Formula; Space group; System; Functional; Remark; Result
Ba2 Cd1 H6; I4/mmm, #139; In substituting for Cd (InCd), 1/5 substitution; AM05; doubtful: it includes the strain energy of another functional's geometry; substitution energy 0.93 eV
Ga2 Ge2 O7(010); P21/c, #14; d_slab = 9.7 Å; hybrid DFT (HSE06); -; specific surface energy 0.97 J m-2
BaCuZnAl; R3m; neutral H interstitial, 32-atom cell; DFT (r2SCAN); -; largest displacement magnitude among host-lattice atoms 0.161 angstrom
Ba5 O15 Ta4; P-3m1, #164; Cd substituting for Ta (CdTa) (3-fold site), 1/4 substitution; r2SCAN+rVV10; -; substitution energy 11.96 eV
ordered Sn0.5Ge0.5; Cm, #8; -; optB88-vdW; doubtful: it includes the strain energy of another functional's geometry; heat of formation 0.05 eV/atom
Hf2 Se6 Zr1; C2/m, #12; 2D sheet, 1-layer; r2SCAN+rVV10; -; CBM depth below vacuum 5.04 eV
Ag1 Mg4 Pt2(0001); R-3m, #166; d_slab = 14.2 Å; r2SCAN+SOC; -; work function φ 3.20 eV
Ba4 P1 Pt1; -; film, in (001) orientation,, approximately 10 Å thick, indexed in the ordered unit cell, with Au on the outermost Pt sites; DFT (r2SCAN); -; work function φ 2.34 eV